{"formula": "trigonal Pt2Al3", "sg": "P-3m1", "case": "freestanding 0.52 nm thick membrane with (0001) surface orientation, made, 5 atomic planes, both surfaces ending in Al 0.97 Å above the adjacent Pt plane as cut", "xc": "r²SCAN", "density of states at the Fermi level [states/(eV atom)]": 0.307}
{"formula": "gaseous YI", "case": "name: yttrium monoiodide", "xc": "binary-encounter-Bethe (BEB) theory on G0W0 levels//ωB97X-D3(BJ)", "remark": "not checked against measurements", "total electron-impact ionization cross section at 50 eV [Å²]": 12.6, "total electron-impact ionization cross section at 70 eV [Å²]": 11.9, "total electron-impact ionization cross section at 100 eV [Å²]": 10.7, "total electron-impact ionization cross section at 200 eV [Å²]": 7.59, "total electron-impact ionization cross section at 500 eV [Å²]": 4.12, "total electron-impact ionization cross section at 1000 eV [Å²]": 2.42}
{"formula": "Si0.5Ge0.5(100)-(2×1), with one H on each dimer atom", "case": "etch step (*Ge)(*GeH)(*Si)Si(OH) + H2O(g) → (*Ge)(*Si)Si(OH)2 + *GeH2 (H2O breaking the Si-Ge dimer bond), at the Si that starts bonded to O at 1.66, Si at 2.36, Ge at 2.40 and Ge at 2.46 Å, whose 2.46 Å bond breaks, 1.22 nm² cell", "xc": "transition-state theory on HSE06-D3(BJ)//r2SCAN+rVV10 with a ωB97M-V cluster correction", "remark": "r2SCAN+rVV10 missed its lab check on barriers; one random arrangement of the alloy", "log10 of the rate constant of crossing the barrier in s⁻¹ (from the adsorbed state, 25 °C)": -8.5, "log10 of the rate constant of crossing the barrier in s⁻¹ (from the adsorbed state, 250 °C)": 0.3}
{"formula": "clean monoclinic ZrO2(-111) surface", "case": "C atom (bonded to 2 H, C and Al; C-C 1.54 Å, C-Al 1.98 Å) of intact adsorbed AlEt3, areal coverage of 0.75 per square nanometer", "xc": "HSE06 ΔSCF on r2SCAN+rVV10 geometries", "remark": "not checked against measurements", "core-level C 1s binding-energy shift (relative to C bonded to 2 H, C and Al in gaseous AlEt3) [eV]": -1.37}
{"formula": "Si-Si cleavage reaction between F⁻(aq) and the SiF3-Si(OH)3 cluster model of silicon", "case": "3 additional explicit waters, etchant concentration 1 mol/L, associative mechanism, alternative to the lowest-energy path located", "xc": "r2SCAN-D4/SMD//B3LYP-D4", "remark": "this method missed its lab check; rough, as a constrained structure stands in for a saddle", "Gibbs energy barrier at 25 °C (largest rise from the reactants or any minimum reached first) [kJ/mol]": 102.1}
{"formula": "bixbyite In2O3", "sg": "Ia-3", "case": "Sn substituting for In adjacent to C substituting for O, energetically preferred configuration in each charge state", "xc": "DD-r2SCAN", "remark": "the supercell may bias an open shell's anisotropy; not checked against measurements", "lowest principal value of the elastic dipole (positive if it expands the crystal) (charge 0) [eV]": 2.5, "middle principal value of the elastic dipole (positive if it expands the crystal) (charge 0) [eV]": 3.0, "highest principal value of the elastic dipole (positive if it expands the crystal) (charge 0) [eV]": 6.0}
{"formula": "[Y(SO4)2(H2O)7]⁻ dissolved in water", "case": "capped square antiprismatic, singlet, ligand bound by 2 sulfuryl O; ligand, in any protonation state: sulfate", "xc": "ωB97M-V/SMD//B3LYP-D4 with no outer waters", "HOMO energy [eV]": -9.822, "LUMO energy (may be a diffuse state) [eV]": 0.535, "continuum solvation energy [kJ/mol]": -487.3, "dipole moment (about the center of mass) [D]": 25.96}
{"formula": "amorphous In-Zn oxide (In:Zn = 1:3)", "case": "O atom (neighbours Zn at 1.94 Å (which has 4 O), Zn at 2.00 Å (3 O), Zn at 2.00 Å (4 O), Zn at 2.13 Å (4 O); 2.59 Å from the defect) at an O vacancy (charge 0; the missing O was bonded to 4 Zn; nearest metals Zn at 1.6 Å, Zn at 1.8 Å, Zn at 1.9 Å, Zn at 2.1 Å and Zn at 3.5 Å)", "xc": "r²SCAN", "remark": "such values missed their lab check; a learned potential made the glass", "quadrupole coupling C_Q of ¹⁷O [MHz]": -2.05, "field-gradient asymmetry η": 0.29}
{"formula": "amorphous In-Ga-Zn oxide (In:Ga:Zn = 5:1:6)", "case": "O atom (neighbours Zn at 1.97 Å (which has 4 O), In at 2.20 Å (3 O), In at 2.23 Å (6 O), In at 2.41 Å (6 O); 2.62 Å from the defect) at an O vacancy (charge 0; the missing O was bonded to 1 In and 2 Zn; nearest metals In at 1.3 Å, Zn at 1.7 Å, Zn at 2.7 Å, Zn at 2.8 Å and Zn at 3.2 Å)", "xc": "LAK on r2SCAN geometries", "remark": "such values missed their lab check; a learned potential made the glass; includes a lasting rearrangement of the glass; the sign means little, as η is near 1", "quadrupole coupling C_Q of ¹⁷O [MHz]": -0.77, "field-gradient asymmetry η": 0.87}
{"formula": "CHCHCHCHCCH(ads) on Cu(111)", "xc": "r2SCAN+rVV10//rev-vdW-DF2", "remark": "the same calculation in rev-vdW-DF2 missed its lab check", "formation energy (against CH4(g) and H2(g)) [eV]": 8.86}
{"formula": "V diffusion along the Σ7 (21-30)[0001] symmetric tilt grain boundary in hcp Ru", "xc": "r²SCAN", "remark": "this method missed its lab check", "segregation energy from its most stable site in bulk Ru (negative if bound) [eV]": -0.48}
{"formula": "Sc,Cl-codoped polar orthorhombic Hf0.5Zr0.5O2 (Pca2₁) with Sc on 6.25% of cation sites and Cl on 3.12% of anion sites", "case": "zero external stress, random alloy modelled by one Hf15Zr15Sc2O62Cl2 SQS", "xc": "r2SCAN+rVV10", "effective coordination number of O": 3.4, "mean bond length of O [Å]": 2.140, "effective coordination number of Cl": 3.1, "mean bond length of Cl [Å]": 2.459}
{"formula": "surface reaction cyclo[CH(SiH)CHCHCHCH](ads) → Cp(ads) + SiH(ads) on Si-terminated HfSi(210) (b < c < a setting)", "xc": "optB88-vdW//rev-vdW-DF2", "remark": "not checked against measurements", "reaction energy (each species adsorbed separately) [eV]": -0.46}
{"formula": "gas-phase RhH(PF3)3 + H2O → RhH2(OH)(PF3)3 oxidative addition transition state", "case": "along the singlet reaction coordinate", "xc": "ωB97X-D3(BJ)", "magnitude of the imaginary frequency [cm-1]": 1182, "total Hirshfeld charge on the first reactant's atoms [e]": 0.18}
{"formula": "diffusion of Co along the Σ11 (113)[1-10] symmetric tilt GB in fcc Ir", "xc": "RPBE", "remark": "the same calculation in r2SCAN missed its lab check", "migration barrier of the pair of substitutional Co and a vacancy on Ir sites (along [1-10]) [eV]": 1.23, "migration barrier of the pair of substitutional Co and a vacancy on Ir sites (along [33-2]) [eV]": 2.24}
{"formula": "V_N defect in the interface region of Al2SiO5 on GaN(0001)", "case": "6.2 Å deep in GaN from interface 2, the N-polar (000-1) face of GaN in contact with Al2SiO5, 4-fold Ga coordinated", "xc": "HSE", "remark": "one site in one model; this method missed its lab check", "isotropic Ga-69 hyperfine coupling of the atom with the most spin (charge state +2) [MHz]": 77.3}